First-principles data

Calculations on CsCl-type IrAl(110) under a thin melt-quenched Ru layer (layer of 32 atoms per nm², mean of 2 samples, 101 Å² surface cell) with r2SCAN meta-GGA (remark: a learned potential made the layer) yield an average interfacial Al-Ru bond length (added atoms to substrate) of 2.77 Å and an average interfacial Ir-Ru bond length (added atoms to substrate) of 2.90 Å.